formula	space group	system	theory	result
O4PtRu	Cmmm	external pressure of 2 GPa	SevenNet-0 (machine-learned potential)	average volume per atom 11.0 Å3/atom
Br3CsMg	P63/mmc	-	DD-r2SCANH	calculated band gap 6.96 eV